- the reaction H2O* → OH* + H* on Ru(10-15) precovered with 1.2 dmpd per nm², 1.69 nm² cell, dmpd: 2,4-dimethylpentadienyl: r2SCAN+rVV10//rev-vdW-DF2 (remark: the same calculation in rev-vdW-DF2 missed its lab check on clean surfaces' barriers; the clean surface's cell may differ in width) energy of the transition state less that on the clean surface, both relative to the gas 0.11 eV
- β-Si3N4(0001) with 6.0 NH2 and 6.0 NH per nm², C atom (in a molecule with no bond to the surface; bonded to H and 2 C; one of 4 alike) of intact adsorbed benzotriazole, coverage 0.67 per nm²: HSE06 ΔSCF on r2SCAN+rVV10 geometries (remark: its lab check passed, but had no case like this) core-level C 1s binding energy (from the vacuum level of the adsorbate-free surface, calibrated to one measured line) 289.16 eV
- α-quartz germanium dioxide, H_i–Al_Ge pair, most stable configuration of each charge state: hybrid DFT (HSE06) (remark: not checked against measurements) relaxation volume (charge 0) 6.0 Å³, slope of the formation energy with tensile biaxial strain in the (001) plane (charge 0) -23 meV/%, slope of the formation energy with tensile strain under uniaxial stress along [100] (charge 0, minimum over orientations) -24 meV/%, slope of the formation energy with tensile strain under uniaxial stress along [100] (charge 0, maximum over orientations) 10 meV/%
- vitreous LaAlO3, reaction La-O + CH3OH → La-OCH3 + H-O of one molecule with one La-O bond, for one 2.64 Å La–O linkage taken as typical, its attacked La having 7 bonds to O and its outgoing O having 2 to Al and 1 to La, at 92° and 113° to the linkage: r2SCAN+rVV10 (remark: this method missed its lab check on reaction energies; a learned potential made the glass; other bonds change too; the search is unsure in glasses with a metal; the attacked bond doesn't fully break) free energy of reaction (each gas at 1 bar, 25 °C) 2.76 eV, free energy of reaction (each gas at 1 bar, 400 °C) 3.54 eV, free energy of reaction (each gas at 1 bar, 900 °C) 4.54 eV
- amorphous-phase InGaZnO4, O atom (bonded to 1 Ga and 2 Zn; 3.14 Å from the defect) at an O vacancy with one H 2.2 Å away (charge -1; as H on metal; the missing O was bonded to 1 Ga and 2 Zn; the metals nearest to the vacant site are Zn at 1.6 Å, Ga at 1.7 Å, Zn at 1.7 Å, Zn at 2.7 Å and Zn at 3.3 Å): DFT (r2SCAN) (remark: such values missed their lab check; a learned potential made the glass; it may ionize in a larger cell; metals trap two of the electrons, and in HSE06 such forms are almost never as stable as charge +1) quadrupole coupling C_Q of ¹⁷O 4.10 MHz, field-gradient asymmetry η 0.72
- (-111)-oriented monoclinic ZrO2 after surface hydroxylation (4.5 × 10¹⁴ OH/cm² in bridging sites), C atom (bonded to N and 2 C; C-N 1.37 Å, C-C 1.40 to 1.41 Å) of intact adsorbed benzotriazole, coverage = 0.75/nm2: HSE06 ΔSCF on r2SCAN+rVV10 geometries (remark: its lab check passed, but had no case like this; at best metastable, as a reacted form is lower; a bond of the surface opens) core-level C 1s binding energy (from the vacuum level of the adsorbate-free surface, calibrated to one measured line) 290.64 eV
- α-AlF3(11-20) surface, ligand transfer F* + Hhfac → hfac* + HF, which hands hfac to a top Al atom (originally bonded to 5 F), 1.39 nm² supercell: transition-state theory on ωB97M-V//r2SCAN+rVV10 (remark: r2SCAN+rVV10 missed its lab check on barriers) log10 of the rate constant of crossing the barrier in s⁻¹ (from the adsorbed state, 150 °C) -2.0, log10 of the rate constant of crossing the barrier in s⁻¹ (from the adsorbed state, 250 °C) 1.0, log10 of the rate constant of crossing the barrier in s⁻¹ (from the adsorbed state, 350 °C) 3.1
- wurtzite gallium nitride, Mn_Ga–Li_Ga pair, charge +1, spin 1/2, about Cs symmetry, nucleus: Ga with 4 N at 1.93 to 1.95 Å, 5.19 Å from the atom with the most spin: PBEsol on HSE06 geometries (remark: the ground state is unsure; may not be the lowest state of this charge; may be spin-contaminated) quadrupole coupling eQVzz/h of ⁶⁹Ga 9.53 MHz, net spin on the atom (in its Voronoi cell) 0.000 electrons